Calculated properties

compound	symmetry	method	volume [Å³ per atom]
SnNb2Zr2Ge	Cmcm	DFT (r2SCAN)	20